DFT results

Crystal & System & Theory & Remark & Result \\
\hline
C on O's site with added H near the interface of amorphous Al2O3 on β-Ga2O3(-201) & 3.4 Å into the β-Ga2O3 from interface 1 & r²SCAN & one site in one model; a metastable level in HSE06; the passivant doesn't stay bonded at the defect; includes a wider rearrangement of the stack; an unsure charge correction; the same calculation in HSE06 missed its lab check & ε(+5/+4) above the β-Ga$_{2}$O$_{3}$ valence band maximum 2.16 eV; ε(+4/+3) above the β-Ga$_{2}$O$_{3}$ valence band maximum 0.59 eV \\
an O vacancy with 2 N in place of 2 O beside it near the interface of amorphous SiO2 on β-Ga2O3(-201) & 1.0 Å into the β-Ga2O3 from interface 1 & TASK & one site in one model; a metastable level in HSE06; involves a charge at which two N have bonded as N2 or its anion; the defect moves or rebonds away from this site; includes a wider rearrangement of the stack; the same calculation in HSE06 missed its lab check & ε(+4/+3) above the β-Ga$_{2}$O$_{3}$ valence band maximum 1.69 eV; ε(+3/+2) above the β-Ga$_{2}$O$_{3}$ valence band maximum 1.52 eV \\